Simulation summary

Substitutional vanadium on the In site in bixbyite In2O3 [Ia-3] (on the 24d site with 6 O neighbours at a mean 2.19 Å) was studied in DFT-HSE06 (remark: this method missed its lab check on levels), where its zero-phonon line for hole capture in charge state +1 equals 1.55 eV, its dFC (hole capture, initial charge state +1) equals 1.03 eV, its mean phonon energy ħω for hole capture at q = +1 equals 66 meV, its HR factor S, lower limit (h⁺ capture, charge state +1) equals 15.6 and its classical hole capture barrier (q = +1) equals 0.07 eV.